HSE06 run on Ti2ClF5 [C2/m] finished: theoretical band gap = 2.92 eV
BEEF-vdW run on rhombohedral LiPdF3 [R3c] finished: theoretical band gap = 1.34 eV
r2SCAN run on monoclinic Fe2CoSi2 [C2/m] finished: theoretical band gap = 0.00 eV
GW (G0W0@HSE06) run on rhombohedral Rb2Sn2O3 [R-3m] finished: theoretical band gap = 2.64 eV